{"compound": "A15 trichromium silicide", "method": "revTPSS", "net moment [μB/atom]": 0.00}
{"compound": "fluorapatite (calcium fluoride phosphate)", "method": "r2SCAN+rVV10", "calculated band gap [eV]": 6.39}